DFT results

Within r²SCAN, CdSbAs [Pna21] is found to have a calculated band gap of 0.78 eV.
LiMgPdSn-type VMnCoAl was studied in r²SCAN, where its calculated band gap equals 0.22 eV.